Computed values

When a Ge dopant on a Sb site (Ge_Sb) in Ti4C2SbP (P-6m2, No. 187) (sublattice concentration 1/4) is calculated with PBEsol, the substitution energy is -0.63 eV. When a neutral vacant Y site (Va_Y) (site 2 of 3) in Y5CS5 (P-1, No. 2) (33-site supercell) is calculated with LDA, the density of states within about 0.4 eV of the Fermi level is 0.045 states/eV per atom.